DFT results

We ran r2SCAN meta-GGA on a (120) slab of lithium tetrathioantimonate (Pmn2₁, orthorhombic) and found that its surface energy γ is 0.26 J/m^2.
When a (111) slab of Ba₃SrRu₂O₉ (C2/c, monoclinic) is calculated with r2SCAN+rVV10 (remark: may be polar), the surface energy γ is 1.16 J/m^2.
When a (100) slab of AuSi (Pnma, orthorhombic) is calculated with r2SCAN meta-GGA, the surface energy γ is 0.76 J/m^2.
We ran r2SCAN meta-GGA on a (201̄) slab of Pt₆Si₅ (P2₁/m, monoclinic) and found that its surface energy γ is 1.67 J/m^2.
When a (331) slab of Sc₂RhGa (Fm3̄m, cubic) is calculated with r2SCAN+rVV10, the surface energy γ is 1.68 J/m^2.
We ran RPBE on a (112̄0) slab of Pd₅AgSn₃ (P6₃/mcm, hexagonal) and found that its surface energy γ is 0.82 J/m^2.
When the (100) surface of zircon-type LuVO4 (I41/amd) is calculated with r2SCAN meta-GGA, the surface energy γ is 0.68 J/m^2.
We ran r2SCAN+rVV10 on the (111) surface of NaSH (P21/m) and found that its surface energy γ is 0.31 J/m^2.
We ran r2SCAN meta-GGA on a (213) slab of MnBe₂Si (I4̄m2, tetragonal) and found that its surface energy γ is 2.26 J/m^2.
We ran r2SCAN meta-GGA on a (110) slab of IrAl₅ (I4/mcm, tetragonal) and found that its surface energy γ is 1.25 J/m^2.
We ran r2SCAN+rVV10 on a (011) slab of α-BaZn₂As₂ (Pnma, orthorhombic) and found that its surface energy γ is 0.86 J/m^2.
We ran r2SCAN meta-GGA on a (101̄0) slab of Zr₅CuIn₃ (P6̄2m, hexagonal) and found that its surface energy γ is 1.49 J/m^2.
We ran r2SCAN meta-GGA on the (112) surface of RbSnTe2 (I4/mcm) and found that its surface energy γ is 0.12 J/m^2.
We ran r2SCAN meta-GGA on the (041) surface of CaYF5 (C2/c) and found that its surface energy γ is 0.58 J/m^2.
We ran r2SCAN meta-GGA on a (112̄6) slab of SrCa₆O(PO₄)₄ (R3̄m, rhombohedral) and found that its surface energy γ is 0.92 J/m^2.
We ran r2SCAN meta-GGA on a (010) slab of ZrMnGe₂ (Pbam, orthorhombic) and found that its surface energy γ is 1.54 J/m^2.
When a (010) slab of calcium monoaluminate (P2₁/m, monoclinic) is calculated with r2SCAN+rVV10, the surface energy γ is 1.29 J/m^2.
We ran r2SCAN meta-GGA on a (111) slab of VFe₄Co (P4/mmm, tetragonal) and found that its surface energy γ is 2.79 J/m^2.
We ran r2SCAN meta-GGA on a (001) slab of Mg₂HgZnS₄ (I4̄2m, tetragonal) and found that its surface energy γ is 0.48 J/m^2.
When a (101) slab of NiRhAl₂ (P4/mmm, tetragonal) (treated as non-magnetic) is calculated with r2SCAN meta-GGA, the surface energy γ is 2.24 J/m^2.
We ran r2SCAN meta-GGA on a (101) slab of Sr₃GeO₅ (I4cm, tetragonal) (remark: may be polar) and found that its surface energy γ is 1.15 J/m^2.
We ran r2SCAN+rVV10 on a (110) slab of Cu₂ZnSnTe₂Se₂ (C2, monoclinic) and found that its surface energy γ is 0.50 J/m^2.
When a (211) slab of Zn₈GaSi₇Sb₁₆ (I4̄, tetragonal) is calculated with r2SCAN meta-GGA, the surface energy γ is 0.71 J/m^2.
When a (112) slab of Zr₃Zn (I4/mmm, tetragonal) is calculated with r2SCAN meta-GGA, the surface energy γ is 1.68 J/m^2.
When a (112) slab of NdPt₂AlSi (P4/nmm, tetragonal) is calculated with r2SCAN meta-GGA, the surface energy γ is 1.30 J/m^2.
We ran r2SCAN+rVV10 on a (100) slab of Zn₂SiSe₄ (I4̄2m, tetragonal) and found that its surface energy γ is 0.52 J/m^2.
When a (010) slab of Sr₃CaHf₄O₁₂ (Pm, monoclinic) is calculated with r2SCAN meta-GGA, the surface energy γ is 1.34 J/m^2.
When a (0001) slab of HfAl₄C₄ (P3̄m1, trigonal) is calculated with r2SCAN meta-GGA, the surface energy γ is 1.19 J/m^2.
We ran r2SCAN meta-GGA on a (0001) slab of PuNi3-type YIr₃ and found that its surface energy γ is 2.18 J/m^2.
When a (112) slab of DyPdCd₂ (Cmcm, orthorhombic) is calculated with r2SCAN meta-GGA, the surface energy γ is 1.08 J/m^2.
When a (001) slab of Ti₅VC₃ (C2/m, monoclinic) is calculated with r2SCAN meta-GGA, the surface energy γ is 2.01 J/m^2.
We ran r2SCAN meta-GGA on a (213̄0) slab of Cu₂HfGa (P6₃/mmc, hexagonal) and found that its surface energy γ is 2.02 J/m^2.